DFT results

crystal	case	method	remark	TS energy shift, covered minus clean surface, gas-referenced [eV]
surface reaction *HF → *F + *H on the Mo(321) surface already carrying 10.8 fluorine atoms per nm²	1.11 nm² cell	optB88-vdW//rev-vdW-DF2	the same calculation in rev-vdW-DF2 missed its lab check on clean surfaces' barriers; the barrier may be too high, as the path starts above the reactants' lowest state; it binds differently on the clean surface	0.86
Langmuir–Hinshelwood step HI* + Cl* → HCl* + I* on the (0001) surface of Ru precovered with 7.9 Cl per nm²	1.02 nm² cell	optB88-vdW//rev-vdW-DF2	the same calculation in rev-vdW-DF2 missed its lab check on clean surfaces' barriers; the barrier may be too high, as the path starts above the reactants' lowest state; it binds differently on the clean surface	2.76
reaction OH* → H* + O* on Si-terminated tetragonal MoSi2(112) precovered with 7.3 O per nm²	1.24 nm² cell	optB88-vdW//rev-vdW-DF2	the same calculation in rev-vdW-DF2 missed its lab check on clean surfaces' barriers; the layer has a lower arrangement that the search missed; the surface itself rearranges; counts from the reactant's rearranged layer; may include a further rebuilding of the surface	-1.26
the reaction C2H2* → 2 CH* on Rh(111) precovered with 3.0 CHC per nm²	1.01 nm² cell	optB88-vdW//rev-vdW-DF2	the same calculation in rev-vdW-DF2 missed its lab check on clean surfaces' barriers; the clean surface's value is doubtful	0.37
the reaction Ir(MeCp)(chd)* + O* → Ir(cyclo[CH2CHCHCHCHCH])(MeCp)* + OH* on Ir(111) precovered with 7.4 O per nm²	1.61 nm² cell, chd: 1,3-cyclohexadiene	rev-vdW-DF2	this method missed its lab check on clean surfaces' barriers; the barrier may be too high, as the path starts above the reactants' lowest state; the clean surface's cell may differ in width	0.34
reaction Ni(tmeda)Cl2* → Ni(CH3N(CH3)CH2CHN(CH3)CH3)Cl2* + H* on Al/Ni-terminated NiAl(110) precovered with 12.2 Al per nm²	1.64 nm² cell, tmeda: tetramethylethylenediamine	rev-vdW-DF2	this method missed its lab check on clean surfaces' barriers; the surface itself rearranges; only an estimate, as no saddle converged; it binds differently on the clean surface	-1.71
the reaction OH* → H* + O* on Co/Si-terminated CoSi(100) precovered with 15.4 Si per nm²	1.17 nm² cell	rev-vdW-DF2	this method missed its lab check on clean surfaces' barriers; the barrier may be too high, as the path starts above the reactants' lowest state; the surface itself rearranges	-0.35
reaction AlH(CH3)2* → Al(CH3)2* + H* on Al-terminated θ-CuAl2(001) precovered with 2.2 acac per nm²	1.83 nm² cell, acac: acetylacetonate	r2SCAN+rVV10//rev-vdW-DF2	the same calculation in rev-vdW-DF2 missed its lab check on clean surfaces' barriers; the layer has a lower arrangement that the search missed; the surface itself rearranges; counts from the reactant's rearranged layer; the clean surface's cell may differ in width	-0.10
reaction SiH3Cl* → SiH3* + Cl* on Si-terminated NiSi2(111) precovered with 3.3 (EtCp) per nm²	1.54 nm² cell	r2SCAN+rVV10//rev-vdW-DF2	the same calculation in rev-vdW-DF2 missed its lab check on clean surfaces' barriers; the layer has a lower arrangement that the search missed; the barrier may be too high, as the path starts above the reactants' lowest state; the surface itself rearranges; the search may have missed a lower arrangement of the layer; the clean surface's cell may differ in width	0.92
reaction CoCp(CO)2* → Co(cyclo[CCHCHCHCH])(CO)2* + H* on Si-terminated CoSi2(111) precovered with 16.1 Si per nm²	1.49 nm² cell	RPBE//rev-vdW-DF2	the barrier may be too high, as the path starts above the reactants' lowest state; the barrier may be too low, as DFT didn't follow the whole path; it binds differently on the clean surface	0.26
reaction HBr* → Br* + H* on Si-terminated C54-TiSi2(111) precovered with 18.4 Si per nm²	1.36 nm² cell	rev-vdW-DF2	this method missed its lab check on clean surfaces' barriers; the surface itself rearranges; the layer rearranges into a lower form than its reference; the layer is metastable; a lower path, on which other bonds change too, may exist; the clean surface's value is doubtful	-0.25